LaPtAs, thin (110)-oriented layer, about 7 Å thick (on the ordered crystal's own axes) by HSE06 hybrid DFT => calculated band gap 0.33 eV
tetragonal Li2MgCdBi2 in P-4m2, #115, neutral vacancy on the Bi sublattice, 24-atom cell, from the pure elements by r2SCAN meta-GGA => defect formation energy 2.55 eV
anti-ReO3-type Na3N, neutral vacancy on the N sublattice, 32-atom cell by r2SCAN meta-GGA => mean outward shift of the defect site's first shell of neighbours 0.111 Å, largest shift of a host atom 0.111 Å
Ba3NiO4 in R-3c by PBEsol+DMFT => largest lasting moment of a d shell in the paramagnet 1.878 μB, largest instantaneous moment of a d shell 1.923 μB